La2CuSi (Pmmm, no. 47) by HSE06 => DOS within ~0.2 eV of EF 0.502 states/eV per atom, G_VRH 23.32 GPa, isotropic Young's modulus in the Voigt–Reuss–Hill (VRH) scheme 61.37 GPa, Poisson's ratio (Hill) 0.316, longitudinal wave velocity of the polycrystalline aggregate 3.773 km/s, polycrystalline shear wave velocity 1.957 km/s
LiY2AuO2Te2 (P-4m2) by HSE06 (remark: without LO-TO splitting) => highest Γ-point phonon frequency 473 cm^-1